Simulation summary

Calculations on trigonal AuCoSn₂ intermetallic in P3m1, #156 with r2SCAN yield a lattice parameter a of 4.107 angstrom, a lattice constant c of 15.97 angstrom, a volumetric mass density of 10.53 g cm⁻³, an avg. NN distance rNN of 2.597 angstrom, a shortest Co nearest-neighbour distance of 2.388 angstrom and a longest Co bond length in the first coordination shell of 2.677 angstrom.